Formula; Symmetry; System; Theory; Remark; Result
ordered TiCuSiAs₀.₅P₀.₅; P4mm; -; PET-OMat-S (machine-learned potential); -; lowest zone-center optical phonon frequency (negative if imaginary) 103.9 1/cm
LaHBrI; P63mc; -; rVV10; -; "elastic stiffness c13 10.85 GPa; elastic stiffness c33 32.53 GPa; elastic stiffness c44 8.44 GPa; Poisson's ratio from the Hill-averaged bulk and shear moduli 0.255"
YKO₂; P6₃/mmc; -; DD-r2SCANH; -; computed E_gap 7.26 eV
ordered CaAuAs₀.₅P₀.₅; Cm; -; PET-OMAD-S (machine-learned potential); -; "highest zone-center phonon frequency of the computed cell 331.8 1/cm; energy of mixing ΔE_mix (reference states: CaAuAs and CaAuP, both in space group P6̄m2) 0.291 meV atom⁻¹"
Co2Sn3; P-3m1; -; r2SCAN; -; lowest zone-center optical phonon frequency (negative if imaginary) 103.6 1/cm
InZnSrGe₂; Imm2; -; r2SCAN; -; "average DOS within approximately ±0.2 eV of the Fermi level 0.256 states/eV per atom; Drude plasma energy ħω_p averaged over directions 5.120 eV; orientation-averaged ρλ product 19.52 10⁻¹⁶ Ω m²"
PdZr₂Si₂; P4/mbm; -; LDA; -; average DOS within approximately ±0.2 eV of the Fermi level 0.415 states/eV per atom
V4C2AsSe; P-6m2; -; PET-MAD-S 1.6 (machine-learned potential); -; cell volume per atom 12.0 Å³ per atom
In₂AuSrGe; I4mm; -; optB88-vdW; doubtful: it includes the strain energy of another functional's geometry; enthalpy of formation -0.47 eV atom⁻¹
SnZnCu₄; F4̄3m; -; PET-MAD-S 1.6 (machine-learned potential); -; "polycrystalline longitudinal elastic wave velocity vl 4.417 km/s; transverse sound velocity vt of the polycrystalline aggregate 2.187 km/s; Debye temperature derived from elastic moduli 305.4 K"
SnAg₂Au; I4̄m2; -; PET-OMat-S (machine-learned potential); -; lowest zone-center optical phonon frequency (negative if imaginary) 68.90 1/cm
YNaO₂; P6₃/mmc; uniaxially strained by +1% along [112̄0]; r2SCAN+SOC; -; "elastic strain energy 0.894 meV atom⁻¹; uniaxial stress σ (positive in tension) 2.036 GPa"
LiNbO3-type TiZnO₃; -; ε_biax = -1.5% in the (0001) plane; r2SCAN; -; cell volume per atom 10.1 Å³ per atom
KCrO2; Cmcm; -; PBEsol+SOC; -; computed E_gap 1.51 eV
Sc2InAlN4; P4mm; +2.25% biaxial strain in the (001) plane; TPSSh; -; computed minimum direct energy gap 1.146 eV
Ca₂SrO₃; P3̄m1; -; DSH; -; computed minimum direct energy gap 6.999 eV
La₃CSb; Pm3̄m; -; PBEsol; -; bulk elastic modulus 69 GPa
Cr2Pt3; I4/mmm; on the lattice of V2Pt3; PBEsol; -; lowest zone-center optical phonon frequency (negative if imaginary) 64.57 1/cm
ordered Sn₀.₂₅Ge₀.₂₅Si₀.₅O₂; C2/m; -; LDA; -; mh* (harmonic average over directions) 1.288 m₀
ZnPtHfMg; F4̄3m; ε_biax = +1.5% in the (001) plane; r2SCAN; -; lowest zone-center optical phonon frequency (negative if imaginary) 91.60 1/cm
SrPdSb; P63/mmc; -; r2SCAN+rVV10; -; cell volume per atom 27.1 Å³ per atom
InSrCsCl₆; P312; -; optB88-vdW; -; cell volume per atom 36.2 Å³ per atom
PbCdTe₂; R3m; -; HSE06; -; computed E_gap 1.25 eV
Zr4Nb3; I4/mmm; on the lattice of Ta4Nb3; PBEsol; -; lowest zone-center optical phonon frequency (negative if imaginary) 54.98 1/cm
CoLa₂Si; R3m; -; r2SCAN; -; "a-axis length 4.086 Å; c-axis lattice parameter 23.27 Å; crystallographic density Dx 5.404 g/cm3; mean nearest-neighbour distance 2.681 Å"
AlSr₃; P4/mmm; -; r2SCAN; -; "average DOS within approximately ±0.2 eV of the Fermi level 0.884 states/eV per atom; ⟨vF⟩ 3.918 10⁵ m/s; Drude plasma energy ħω_p averaged over directions 3.432 eV; unscreened plasma energy in the basal plane 3.214 eV; c-axis Drude plasma frequency 3.829 eV; orientation-averaged ρλ product 20.58 10⁻¹⁶ Ω m²"
AuAsS₂; Cm; in the unit cell of AuPS₂; HSE06+D3(BJ); -; computed minimum direct energy gap 1.049 eV
Sn₂CGe; Fmm2; -; HSE06; -; "average DOS within approximately ±0.2 eV of the Fermi level 0.239 states/eV per atom; ⟨vF⟩ 9.403 10⁵ m/s"
PF₃; Ama2; pressure: 1.5 GPa; r2SCAN+D3(BJ); -; lowest zone-center optical phonon frequency (negative if imaginary) 57.39 1/cm
Ga₂Al₂NbZr; Imm2; -; r2SCAN; -; cell volume per atom 16.3 Å³ per atom
Pd₃ScMg₂; P4/mmm; +3% uniaxial deformation along [110], cell otherwise fixed; LDA; -; average DOS within approximately ±0.2 eV of the Fermi level 0.477 states/eV per atom
Lu2AuCuGe2; P3m1; -; AM05; -; average DOS within approximately ±0.2 eV of the Fermi level 0.159 states/eV per atom